First-principles data

When La3Zn11 (Immm) is calculated with r²SCAN+rVV10, the E_f is -0.35 eV atom⁻¹.
When Zr_V in V2O5 (C2/m) is calculated with r²SCAN+rVV10, against HSE06's band edges, the position of the defect's donor level below E_CBM is 1.60 eV, the acceptor ionization energy is 1.54 eV, the ionisation energy of the defect's deepest level with respect to the closer band edge is 1.54 eV, the defect-related photoluminescence (PL) peak energy is 0.76 eV and the classical capture barrier is 0.15 eV.